Compound & Space group & Functional & V/N [Å³ per atom] \\
\hline
LaPdAlGaGe & C2 & SevenNet-0 (machine-learned potential) & 20.1 \\